Relaxed structures from a DFT study of interstitial Na at the C core of the 90° Shockley partial in SiC (F-43m)

They can include metastable forms and reference structures, such as a clean host or a free molecule. Learned potentials proposed many of the starting structures, and made any amorphous part.

The defect in the dipole's cell (C288NaSi288, charge -3), relaxed in r2SCAN:
577
Lattice="15.0888 -15.1411 0.0158 16.9147 15.1411 -0.0209 0 0 12.3218" pbc="T T T"
C 15.72 -12.929 0.017
Si 17.465 -12.286 0.016
C 12.059 -10.42 0.014
C 17.397 -10.4 0.009
Si 13.837 -9.78 0.012
C 8.44 -7.884 0.016
C 13.818 -7.887 0.008
Si 15.6 -7.254 0.005
Si 22.666 -4.798 0.012
Si 6.604 -4.7 0.012
C 22.679 -2.949 0.006
C 27.836 -2.902 0.017
C 6.531 -2.805 0.009
Si 2.886 -2.198 0.017
C 2.64 -0.309 0.037
C 14.28 -0.315 -0.003
Si 27.566 0.247 0.017
Si 0.837 0.319 0.01
Si 6.064 0.361 0.019
C 27.277 2.165 -0.003
Si 23.519 2.776 -0.002
Si 29.052 2.819 -0.002
Si 12.827 2.9 -0.004
C 18.154 4.733 -0.006
C 23.541 4.696 0.003
C 12.868 4.768 0.001
Si 19.949 5.349 -0.005
Si 25.348 5.332 -0.005
Si 14.632 5.379 -0.002
C 9.339 7.25 -0.008
C 14.638 7.258 0.004
C 19.969 7.251 -0.001
Si 11.101 7.874 0.016
Si 16.403 7.888 -0.001
Si 21.757 7.885 0.003
C 11.073 9.739 0.041
C 16.369 9.775 -0.001
C 21.735 9.788 -0.002
Si 12.82 10.381 0.009
Si 18.133 10.407 -0.004
C 18.043 12.296 -0.008
Si 14.464 12.925 -0.006
Si 24.417 -2.288 0.113
Si 10.914 0.496 0.136
C 24.491 -0.498 0.223
Si 8.821 0.504 1.166
C 9.406 -2.739 1.45
C 20.035 -10.365 1.53
Si 16.506 -9.772 1.549
C 11.128 -7.889 1.548
C 16.484 -7.889 1.545
C 21.777 -7.876 1.533
Si 12.925 -7.253 1.55
Si 18.251 -7.252 1.541
Si 23.549 -7.275 1.545
C 12.956 -5.356 1.547
C 18.269 -5.377 1.54
C 7.549 -5.304 1.549
Si 20.039 -4.761 1.539
Si 9.365 -4.666 1.511
Si 14.758 -4.729 1.542
C 20.096 -2.887 1.532
C 14.86 -2.841 1.543
Si 21.86 -2.303 1.537
Si 11.332 -2.154 1.523
Si 16.671 -2.205 1.534
C 21.947 -0.419 1.499
C 16.91 -0.321 1.519
Si 18.729 0.303 1.488
Si 23.615 0.275 1.471
Si 30.221 0.299 1.524
C 3.27 2.228 1.538
C 13.646 2.222 1.536
C 18.949 2.194 1.518
C 8.453 2.32 1.466
Si 15.425 2.849 1.533
Si 20.779 2.792 1.515
Si 26.32 2.756 1.519
Si 4.99 2.906 1.518
Si 10.205 2.95 1.522
C 15.497 4.739 1.537
C 20.845 4.703 1.532
C 26.248 4.672 1.539
C 10.222 4.8 1.534
Si 6.702 5.409 1.505
Si 11.992 5.39 1.539
Si 17.277 5.366 1.534
C 22.666 7.247 1.545
C 11.989 7.255 1.549
C 17.293 7.26 1.538
Si 13.75 7.883 1.544
Si 19.074 7.888 1.538
C 13.716 9.757 1.548
C 19.046 9.786 1.538
Si 15.465 10.399 1.539
Si 20.826 10.427 1.537
C 15.383 12.283 1.533
Si 17.122 12.929 1.532
C 16.933 14.82 1.527
C 13.066 -12.942 1.559
Si 14.823 -12.3 1.559
C 14.742 -10.41 1.553
Si 11.14 -9.802 1.553
Si 7.542 -7.238 1.557
C 23.54 -5.427 1.55
Si 25.284 -4.763 1.61
C 3.835 -2.815 1.56
Si 26.996 -2.238 1.591
Si 5.619 -2.147 1.572
C 27.103 -0.467 1.577
C 5.352 -0.257 1.616
C 11.753 -0.299 1.587
Si 3.499 0.342 1.57
Si 13.496 0.328 1.555
C 24.313 2.135 1.577
Si 22.651 5.322 1.555
C 25.245 -2.893 1.678
Na 25.499 0.586 2.741
C 9.095 -0.279 2.891
Si 8.602 -2.11 3.022
Si 21.265 0.257 3.048
Si 7.585 2.951 3.014
C 7.584 4.806 3.04
C 15.728 -12.929 3.101
Si 17.474 -12.286 3.099
C 12.064 -10.415 3.095
C 17.4 -10.403 3.089
Si 13.842 -9.777 3.092
Si 19.153 -9.757 3.081
C 8.439 -7.892 3.096
C 13.821 -7.887 3.088
C 19.128 -7.888 3.08
Si 15.601 -7.254 3.085
Si 20.892 -7.268 3.075
Si 10.234 -7.234 3.086
C 15.63 -5.369 3.083
C 20.892 -5.415 3.078
C 10.252 -5.31 3.072
Si 22.659 -4.832 3.082
Si 12.072 -4.707 3.086
Si 17.412 -4.734 3.08
Si 6.655 -4.643 3.095
C 22.648 -3.009 3.077
C 17.504 -2.853 3.077
C 27.874 -2.909 3.128
C 12.153 -2.809 3.094
C 6.649 -2.675 3.095
Si 2.88 -2.2 3.095
Si 14.011 -2.192 3.087
Si 19.286 -2.228 3.075
C 2.65 -0.308 3.096
C 14.283 -0.312 3.107
C 19.481 -0.341 3.065
C 29.519 -0.346 3.131
Si 27.76 0.217 3.076
Si 0.852 0.319 3.088
Si 10.87 0.349 3.087
Si 16.084 0.319 3.079
C 21.634 2.146 3.084
C 11.017 2.241 3.056
C 16.278 2.211 3.071
C 27.298 2.158 3.083
C 5.829 2.353 3.07
Si 18.078 2.837 3.063
Si 29.062 2.83 3.077
Si 12.793 2.857 3.071
C 12.848 4.741 3.077
C 18.158 4.734 3.071
C 23.544 4.669 3.117
Si 25.348 5.318 3.088
Si 9.348 5.408 3.068
Si 14.622 5.366 3.076
Si 19.955 5.353 3.072
C 14.631 7.249 3.081
C 9.34 7.262 3.076
C 19.977 7.262 3.075
Si 11.106 7.871 3.089
Si 16.4 7.883 3.078
Si 21.771 7.899 3.081
C 11.088 9.728 3.11
C 16.366 9.771 3.08
C 21.765 9.825 3.076
Si 12.835 10.372 3.1
Si 18.13 10.405 3.078
C 18.04 12.295 3.075
Si 14.504 12.903 3.088
Si 6.027 0.502 3.218
Si 23.5 2.737 3.155
Si 24.323 -2.296 3.262
C 23.761 -0.547 3.871
Si 8.117 0.51 4.25
C 22.246 -0.509 4.428
C 8.443 2.323 4.548
Si 14.83 -12.293 4.644
C 14.744 -10.406 4.635
C 20.034 -10.361 4.63
Si 11.152 -9.782 4.634
Si 16.509 -9.769 4.63
C 11.136 -7.877 4.625
C 16.485 -7.887 4.626
C 21.778 -7.876 4.616
Si 18.253 -7.251 4.621
Si 23.548 -7.273 4.63
Si 7.542 -7.238 4.636
Si 12.929 -7.248 4.625
C 12.96 -5.356 4.622
C 18.273 -5.378 4.62
C 23.542 -5.42 4.634
C 7.549 -5.307 4.633
Si 20.045 -4.765 4.617
Si 9.362 -4.669 4.622
Si 14.761 -4.729 4.624
C 20.106 -2.899 4.616
C 3.818 -2.833 4.63
C 14.865 -2.845 4.621
C 9.399 -2.74 4.619
Si 21.874 -2.331 4.607
Si 26.975 -2.274 4.64
Si 16.67 -2.204 4.616
Si 5.585 -2.149 4.632
C 26.787 -0.375 4.586
C 16.903 -0.32 4.62
Si 13.429 0.34 4.64
Si 18.693 0.314 4.603
C 3.264 2.229 4.629
C 13.634 2.224 4.615
C 18.933 2.205 4.609
Si 15.421 2.847 4.611
Si 20.758 2.818 4.609
Si 26.366 2.802 4.647
Si 4.987 2.912 4.623
Si 10.2 2.904 4.595
C 15.494 4.738 4.615
C 20.836 4.72 4.617
C 26.284 4.706 4.622
C 10.218 4.772 4.603
Si 22.643 5.335 4.636
Si 6.703 5.406 4.591
Si 11.987 5.378 4.618
Si 17.276 5.364 4.612
C 11.987 7.247 4.627
C 17.291 7.257 4.617
C 22.663 7.255 4.624
Si 13.752 7.87 4.625
Si 19.072 7.883 4.617
C 13.725 9.74 4.633
C 19.043 9.779 4.617
Si 15.473 10.39 4.627
Si 20.821 10.418 4.616
C 15.399 12.274 4.63
Si 17.137 12.927 4.625
C 16.977 14.822 4.635
C 13.071 -12.934 4.651
Si 25.302 -4.81 4.67
C 25.283 -2.964 4.72
Si 11.29 -2.155 4.651
C 5.179 -0.284 4.685
C 11.568 -0.269 4.691
Si 3.438 0.334 4.656
Si 30.275 0.315 4.656
C 24.574 2.126 4.723
Si 24.963 0.223 5.066
C 7.835 -0.284 5.959
Si 21.455 0.254 6.027
Si 19.306 -2.219 6.144
Si 8.327 -2.14 6.095
C 19.589 -0.338 6.094
Si 16.069 0.325 6.148
Si 27.589 0.253 6.127
C 21.675 2.158 6.119
C 5.882 2.257 6.147
Si 18.069 2.843 6.147
Si 7.595 2.936 6.102
C 7.583 4.792 6.125
Si 9.349 5.392 6.143
C 15.73 -12.925 6.188
Si 17.473 -12.281 6.182
C 12.058 -10.417 6.177
C 17.402 -10.395 6.172
Si 13.838 -9.777 6.175
Si 19.152 -9.738 6.163
C 8.44 -7.887 6.177
C 13.818 -7.885 6.169
C 19.135 -7.868 6.161
Si 15.601 -7.251 6.166
Si 10.236 -7.244 6.165
Si 20.904 -7.249 6.157
C 15.632 -5.367 6.164
C 20.92 -5.38 6.16
C 10.265 -5.333 6.152
Si 22.695 -4.782 6.173
Si 6.604 -4.699 6.173
Si 12.083 -4.715 6.162
Si 17.416 -4.732 6.16
C 22.746 -2.902 6.171
C 27.856 -2.916 6.185
C 6.532 -2.805 6.17
C 12.183 -2.827 6.16
C 17.513 -2.846 6.156
Si 2.892 -2.199 6.185
Si 14.016 -2.199 6.16
C 2.657 -0.31 6.215
C 14.275 -0.314 6.161
C 29.396 -0.342 6.162
Si 0.864 0.322 6.2
Si 6.066 0.361 6.18
C 16.27 2.214 6.153
C 27.284 2.153 6.183
C 11.072 2.345 6.15
Si 23.535 2.755 6.2
Si 29.058 2.828 6.171
Si 12.826 2.9 6.155
C 18.151 4.737 6.155
C 23.546 4.682 6.174
C 12.866 4.769 6.159
Si 25.35 5.327 6.163
Si 14.632 5.378 6.159
Si 19.947 5.353 6.156
C 9.34 7.245 6.151
C 14.638 7.256 6.165
C 19.968 7.254 6.159
Si 11.106 7.858 6.172
Si 16.404 7.885 6.162
Si 21.757 7.886 6.163
C 11.082 9.718 6.198
C 16.372 9.77 6.166
C 21.735 9.789 6.157
Si 12.832 10.358 6.17
Si 18.137 10.404 6.161
C 18.051 12.293 6.164
Si 14.485 12.903 6.163
Si 24.521 -2.327 6.312
Si 10.913 0.496 6.296
C 25.083 -0.509 6.813
Si 8.821 0.503 7.327
C 26.606 -0.496 7.527
C 9.406 -2.738 7.611
C 22.133 -0.382 7.605
Si 18.727 0.313 7.647
C 8.452 2.319 7.627
C 13.068 -12.937 7.724
Si 14.826 -12.295 7.723
C 14.742 -10.406 7.714
C 20.036 -10.365 7.692
Si 11.129 -9.806 7.715
Si 16.508 -9.768 7.711
C 11.125 -7.891 7.709
C 16.487 -7.885 7.706
C 21.775 -7.881 7.694
Si 12.923 -7.254 7.711
Si 23.546 -7.291 7.704
Si 7.542 -7.235 7.717
Si 18.255 -7.246 7.702
C 12.956 -5.356 7.707
C 18.28 -5.369 7.699
C 23.538 -5.447 7.71
C 7.549 -5.302 7.709
Si 9.365 -4.665 7.672
Si 14.758 -4.728 7.703
Si 20.053 -4.75 7.698
C 20.129 -2.87 7.687
C 3.839 -2.816 7.725
C 14.86 -2.84 7.704
Si 21.904 -2.271 7.693
Si 26.967 -2.335 7.732
Si 11.33 -2.153 7.684
Si 16.672 -2.203 7.695
Si 5.623 -2.147 7.734
C 11.751 -0.299 7.748
C 16.91 -0.317 7.68
Si 3.512 0.343 7.738
Si 13.492 0.329 7.717
Si 30.194 0.308 7.704
C 3.275 2.229 7.702
C 13.643 2.223 7.697
C 18.949 2.202 7.678
Si 26.269 2.72 7.716
Si 20.783 2.804 7.677
Si 4.993 2.907 7.681
Si 10.205 2.947 7.683
Si 15.422 2.851 7.695
C 15.495 4.74 7.699
C 20.843 4.711 7.692
C 26.243 4.662 7.699
C 10.222 4.797 7.695
Si 22.649 5.329 7.715
Si 6.701 5.405 7.666
Si 11.993 5.385 7.7
Si 17.275 5.367 7.697
C 11.989 7.248 7.712
C 17.293 7.259 7.701
C 22.665 7.252 7.703
Si 13.75 7.876 7.708
Si 19.074 7.888 7.7
C 13.716 9.752 7.716
C 19.049 9.785 7.702
Si 15.467 10.393 7.706
Si 20.828 10.427 7.699
C 15.382 12.278 7.704
Si 17.121 12.927 7.7
C 16.914 14.82 7.699
Si 25.29 -4.838 7.777
C 5.361 -0.257 7.781
C 24.371 2.11 7.786
C 25.261 -3.002 7.858
Si 23.877 0.233 7.995
C 9.094 -0.279 9.053
Si 21.31 0.26 9.144
Si 19.152 -9.757 9.242
C 13.818 -7.89 9.248
C 19.127 -7.888 9.241
Si 15.599 -7.255 9.245
Si 20.89 -7.271 9.236
Si 10.234 -7.233 9.246
C 15.632 -5.368 9.242
C 20.892 -5.417 9.238
C 10.252 -5.308 9.232
Si 22.659 -4.845 9.241
Si 12.072 -4.707 9.246
Si 17.415 -4.732 9.238
C 22.659 -3.025 9.226
C 17.512 -2.85 9.231
Si 14.011 -2.191 9.247
Si 19.298 -2.223 9.224
Si 8.602 -2.11 9.184
C 19.515 -0.335 9.199
C 29.3 -0.337 9.197
Si 0.849 0.321 9.245
Si 10.869 0.349 9.249
Si 16.082 0.321 9.237
Si 27.416 0.258 9.176
C 11.016 2.241 9.218
C 16.277 2.213 9.231
C 21.647 2.154 9.234
C 27.25 2.161 9.229
C 5.831 2.352 9.232
Si 18.077 2.841 9.223
Si 29.038 2.817 9.231
Si 7.586 2.948 9.176
Si 12.792 2.857 9.233
C 12.848 4.741 9.241
C 18.158 4.736 9.232
C 7.583 4.803 9.201
Si 25.348 5.326 9.243
Si 9.347 5.402 9.23
Si 14.622 5.366 9.24
Si 19.954 5.355 9.234
C 14.631 7.248 9.246
C 9.338 7.254 9.238
C 19.978 7.263 9.238
Si 16.399 7.882 9.242
Si 21.77 7.903 9.24
C 16.366 9.77 9.244
C 21.766 9.827 9.237
Si 18.13 10.403 9.24
C 18.039 12.293 9.236
Si 14.465 12.915 9.238
C 15.73 -12.927 9.259
Si 17.475 -12.285 9.259
C 12.051 -10.424 9.253
C 17.399 -10.402 9.25
Si 13.833 -9.782 9.252
C 8.439 -7.886 9.255
Si 6.656 -4.642 9.256
C 27.843 -2.898 9.283
C 12.153 -2.809 9.255
C 6.65 -2.675 9.257
Si 2.879 -2.201 9.257
C 2.648 -0.308 9.255
C 14.282 -0.311 9.267
Si 23.524 2.765 9.315
C 23.54 4.689 9.271
Si 11.107 7.854 9.259
C 11.086 9.704 9.286
Si 12.824 10.365 9.263
Si 24.34 -2.339 9.393
Si 6.031 0.502 9.382
C 23.817 -0.503 9.765
Si 8.118 0.511 10.414
C 22.265 -0.52 10.512
Si 21.878 -2.343 10.75
Si 18.704 0.313 10.743
Si 30.184 0.309 10.745
C 8.444 2.323 10.711
C 13.054 -12.937 10.788
Si 14.817 -12.3 10.796
C 14.738 -10.411 10.793
C 20.032 -10.364 10.791
Si 11.148 -9.784 10.794
Si 16.504 -9.773 10.79
C 11.136 -7.878 10.786
C 16.482 -7.889 10.786
C 21.774 -7.881 10.777
Si 18.25 -7.253 10.781
Si 23.544 -7.279 10.792
Si 7.542 -7.234 10.796
Si 12.928 -7.25 10.786
C 12.961 -5.357 10.782
C 18.27 -5.379 10.779
C 23.531 -5.43 10.796
C 7.549 -5.305 10.795
Si 20.041 -4.768 10.775
Si 25.286 -4.808 10.836
Si 9.363 -4.668 10.783
Si 14.761 -4.73 10.783
C 20.105 -2.896 10.765
C 3.818 -2.834 10.79
C 14.867 -2.846 10.779
C 9.4 -2.739 10.781
Si 26.932 -2.255 10.818
Si 11.29 -2.155 10.812
Si 16.674 -2.204 10.771
Si 5.585 -2.149 10.793
C 26.728 -0.367 10.756
C 5.178 -0.284 10.846
C 16.91 -0.32 10.769
Si 3.437 0.333 10.813
Si 13.43 0.34 10.801
C 3.264 2.228 10.789
C 13.634 2.224 10.777
C 18.935 2.204 10.763
C 24.548 2.161 10.846
Si 15.422 2.846 10.772
Si 20.759 2.812 10.759
Si 26.335 2.802 10.79
Si 4.986 2.911 10.783
Si 10.201 2.905 10.757
C 15.494 4.737 10.777
C 20.837 4.718 10.776
C 26.279 4.711 10.779
C 10.218 4.772 10.767
Si 22.64 5.347 10.79
Si 6.701 5.403 10.752
Si 11.987 5.378 10.784
Si 17.276 5.363 10.774
C 11.986 7.245 10.797
C 17.292 7.256 10.78
C 22.662 7.263 10.783
Si 13.749 7.874 10.788
Si 19.072 7.883 10.779
C 13.717 9.747 10.794
C 19.043 9.778 10.778
Si 15.464 10.4 10.783
Si 20.821 10.418 10.777
C 15.378 12.287 10.777
Si 17.118 12.931 10.773
C 16.924 14.824 10.751
C 25.244 -2.962 10.879
C 11.568 -0.269 10.853
Si 24.921 0.261 11.012
C 7.833 -0.284 12.122
C 19.574 -0.345 12.238
Si 21.446 0.234 12.157
Si 19.147 -9.743 12.323
C 19.127 -7.876 12.322
Si 20.894 -7.259 12.318
Si 10.237 -7.244 12.325
C 15.629 -5.369 12.324
C 20.899 -5.398 12.321
C 10.266 -5.333 12.313
Si 12.084 -4.715 12.323
Si 17.412 -4.735 12.32
C 12.185 -2.827 12.32
C 17.508 -2.85 12.313
Si 14.019 -2.2 12.319
Si 19.299 -2.225 12.298
Si 8.327 -2.14 12.256
C 29.413 -0.326 12.281
Si 16.077 0.322 12.304
C 21.668 2.146 12.273
C 16.272 2.211 12.312
C 5.881 2.257 12.308
C 11.073 2.346 12.312
Si 18.073 2.838 12.306
Si 7.595 2.937 12.263
C 7.583 4.793 12.287
Si 9.349 5.396 12.305
